DFT results

compound	space group	functional	remark	computed electronic band gap [eV]
K2LaCdF8	Pmmm	DFT (r2SCAN)	-	0.56
terbium sesquiselenide	Pnma	hybrid DFT (HSE06)	4f levels left out	0.96